Calculated properties

Compound  System  Functional  Remark  Result
aniline adsorbed on α-cristobalite SiO2(101) with 4.9 NH2 per nm²  coverage 0.61 per nm², intact  r²SCAN+rVV10  the surface is metastable, as it has a lower form  deformation energy of the surface 0.07 eV; deformation energy of the adsorbate 0.02 eV; interaction energy of the deformed adsorbate and surface -0.83 eV; nonlocal dispersion term of the adsorption energy -0.30 eV
iPrOH adsorbed on hydroxylated monoclinic HfO2(-111), with 2.3 terminal OH, 2.3 bridging OH and 2.3 H2O per nm²  molecularly adsorbed at 0.76 per nm²  r²SCAN+rVV10  -  deformation energy of the surface 0.22 eV; deformation energy of the adsorbate 0.06 eV; interaction energy of the deformed adsorbate and surface -1.58 eV; nonlocal dispersion term of the adsorption energy -0.33 eV
MgCp2 adsorbed on hydroxylated β-Ga2O3(010), with 5.8 terminal OH and 5.8 bridging OH per nm²  coverage 0.73 per nm², intact  r²SCAN+rVV10  partly dissociated, with a bond stretched by over 18%  deformation energy of the surface 1.30 eV; deformation energy of the adsorbate 2.95 eV; interaction energy of the deformed adsorbate and surface -5.95 eV; nonlocal dispersion term of the adsorption energy -0.70 eV
ZrCp(NMe2)3 adsorbed on bare wurtzite ZnO(10-10)  molecularly adsorbed at 0.54 per nm²  r²SCAN+rVV10  partly dissociated, with a bond stretched by over 18%  deformation energy of the surface 1.13 eV; deformation energy of the adsorbate 2.95 eV; interaction energy of the deformed adsorbate and surface -7.26 eV; nonlocal dispersion term of the adsorption energy -0.98 eV
GaMe3 adsorbed on bare Re(0001)  coverage 0.95 per nm², intact  r²SCAN+rVV10  at best metastable, as a reacted form is lower in r2SCAN+rVV10  deformation energy of the surface 0.20 eV; deformation energy of the adsorbate 0.65 eV; interaction energy of the deformed adsorbate and surface -2.72 eV; nonlocal dispersion term of the adsorption energy -0.66 eV
O3 on 1 ML H-capped Ge(111) (one H atop each top Ge)  molecularly adsorbed at 0.80 per nm²  r²SCAN+rVV10  at best metastable, as a reacted form is lower in r2SCAN+rVV10  deformation energy of the surface 0.86 eV; deformation energy of the adsorbate 0.93 eV; interaction energy of the deformed adsorbate and surface -2.59 eV; nonlocal dispersion term of the adsorption energy -0.17 eV; zero-point energy change on adsorption 0.01 eV; highest harmonic wavenumber of the adsorbate 1264 cm-1
SiMe2(NMe2)2 adsorbed on bare β-Si3N4(0001)  molecularly adsorbed at 0.67 per nm²  r²SCAN+rVV10  the surface is metastable, as it has a lower form; at best metastable, as a reacted form is lower in r2SCAN+rVV10  deformation energy of the surface 0.92 eV; deformation energy of the adsorbate 1.96 eV; interaction energy of the deformed adsorbate and surface -6.47 eV; nonlocal dispersion term of the adsorption energy -0.76 eV
octafluorocyclobutane adsorbed on hydroxylated rutile SnO2(110), with 4.7 terminal OH and 4.7 bridging OH per nm²  molecularly adsorbed at 0.78 per nm²  r²SCAN+rVV10  -  deformation energy of the surface 0.01 eV; deformation energy of the adsorbate 0.01 eV; interaction energy of the deformed adsorbate and surface -0.51 eV; nonlocal dispersion term of the adsorption energy -0.35 eV
BCl3 on amorphous Ta2O5 with 4.7 OH/nm²  molecularly adsorbed at 0.79 per nm²  r²SCAN+rVV10  one small patch, and a learned potential made the glass; the surface is metastable, as it has a lower form  deformation energy of the surface 0.82 eV; deformation energy of the adsorbate 1.67 eV; interaction energy of the deformed adsorbate and surface -4.15 eV; nonlocal dispersion term of the adsorption energy -0.27 eV; zero-point energy change on adsorption 0.03 eV; highest harmonic wavenumber of the adsorbate 973 cm-1
SiH2Cl2 adsorbed on the Cu(100)-c(2×2)-Cl adlayer surface (θ_Cl = 0.5 ML, 4-fold hollow sites)  molecularly adsorbed at 0.99 per nm²  r²SCAN+rVV10  -  deformation energy of the surface 0.00 eV; deformation energy of the adsorbate 0.00 eV; interaction energy of the deformed adsorbate and surface -0.32 eV; nonlocal dispersion term of the adsorption energy -0.24 eV; zero-point energy change on adsorption 0.01 eV; highest harmonic wavenumber of the adsorbate 2277 cm-1
Ru(EtCp)2 adsorbed on bare TiN(111), ending in Ti  molecularly adsorbed at 0.68 per nm²  r²SCAN+rVV10  the program warned about an electronic state; partly dissociated, with a bond stretched by over 18%; may include a change of the slab's magnetic state; the slab's magnetism is unchecked; the slab's magnetism is probably much exaggerated; at best metastable, as a reacted form is lower in r2SCAN+rVV10  deformation energy of the surface 0.55 eV; deformation energy of the adsorbate 12.27 eV; interaction energy of the deformed adsorbate and surface -18.58 eV; nonlocal dispersion term of the adsorption energy -1.37 eV
CoCp2 adsorbed on Si(110), with one H on each top Si atom  molecularly adsorbed at 0.80 per nm²  r²SCAN+rVV10  -  deformation energy of the surface 0.01 eV; deformation energy of the adsorbate 0.00 eV; interaction energy of the deformed adsorbate and surface -0.42 eV; nonlocal dispersion term of the adsorption energy -0.28 eV
freestanding monolayer h-BN with adsorbed SiHCl3  molecularly adsorbed at 0.74 per nm²  r²SCAN+rVV10  -  deformation energy of the surface 0.00 eV; deformation energy of the adsorbate 0.00 eV; interaction energy of the deformed adsorbate and surface -0.36 eV; nonlocal dispersion term of the adsorption energy -0.24 eV; zero-point energy change on adsorption 0.01 eV; highest harmonic wavenumber of the adsorbate 2303 cm-1
SiMe3Cl adsorbed on diamond(111), with one H on each top C atom  molecularly adsorbed at 1.14 per nm²  r²SCAN+rVV10  -  deformation energy of the surface 0.00 eV; deformation energy of the adsorbate 0.00 eV; interaction energy of the deformed adsorbate and surface -0.33 eV; nonlocal dispersion term of the adsorption energy -0.28 eV
pyridine adsorbed on GaN(10-10), with one NH2 on each top Ga and one H on each top N  coverage 1.01 per nm², intact  r²SCAN+rVV10  -  deformation energy of the surface 0.03 eV; deformation energy of the adsorbate 0.00 eV; interaction energy of the deformed adsorbate and surface -0.53 eV; nonlocal dispersion term of the adsorption energy -0.27 eV
O3 on clean InAs(110)  molecularly adsorbed at 0.64 per nm²  r²SCAN+rVV10  at best metastable, as a reacted form is lower in r2SCAN+rVV10; a bond of the surface opens  deformation energy of the surface 1.96 eV; deformation energy of the adsorbate 1.49 eV; interaction energy of the deformed adsorbate and surface -5.77 eV; nonlocal dispersion term of the adsorption energy -0.14 eV; zero-point energy change on adsorption 0.02 eV; highest harmonic wavenumber of the adsorbate 842 cm-1